Compound  Method  Remark  Result
SiCl(ads) + H(ads) → HCl(ads) + Si(ads) on Si-terminated Mo3Si(110)  harmonic transition-state theory on rev-vdW-DF2  this method missed its lab check on barriers; only an estimate, as no saddle converged  lg(kf/s⁻¹) at 200 °C, site-normalised, unit coverages 2.9; lg(kf/s⁻¹) at 300 °C, site-normalised, unit coverages 4.9; lg(kf/s⁻¹) at 400 °C, site-normalised, unit coverages 6.2; log10 of the backward rate constant in site⁻¹ s⁻¹ at 300 °C and unit coverages 9.9
reaction Al(CH3)(Cp)* → Al(CH3)* + (Cp)* on Al-terminated RuAl(100)  harmonic transition-state theory on r2SCAN+rVV10//rev-vdW-DF2  the same calculation in rev-vdW-DF2 missed its lab check on barriers  log10 of the rate constant of the forward reaction in s⁻¹ at 200 °C 6.5; log10 of the rate constant of the forward reaction in s⁻¹ at 300 °C 7.8; log10 of the rate constant of the forward reaction in s⁻¹ at 400 °C 8.8; log10 of the backward rate constant in site⁻¹ s⁻¹ at 300 °C and unit coverages 11.6
the reaction MoO(CH3)Cl2* → Mo(CH3)Cl2* + O* on Mo(110)  harmonic transition-state theory on r2SCAN+rVV10//rev-vdW-DF2  the same calculation in rev-vdW-DF2 missed its lab check on barriers; a bond is so stretched that an adsorbate may be little more than its pieces; an earlier saddle may be higher; further bonds break past the saddle  log10 of the rate constant of the forward reaction in s⁻¹ at 200 °C 12.9; log10 of the rate constant of the forward reaction in s⁻¹ at 300 °C 12.9; log10 of the rate constant of the forward reaction in s⁻¹ at 400 °C 13.0
splitting of adsorbed HCl into chlorine and hydrogen adatoms on the nickel-terminated (100) face of delta-phase Ni2Si (axes chosen so that b < a < c)  harmonic transition-state theory on RPBE//rev-vdW-DF2  the saddle is mainly another motion than the bond's breaking  log10 of the rate constant of the forward reaction in s⁻¹ at 200 °C 12.6; log10 of the rate constant of the forward reaction in s⁻¹ at 300 °C 12.6; log10 of the rate constant of the forward reaction in s⁻¹ at 400 °C 12.6; log10 of the backward rate constant in site⁻¹ s⁻¹ at 300 °C and unit coverages 5.3; log₁₀ of the surface reaction probability per collision from the gas phase at 300 °C -0.9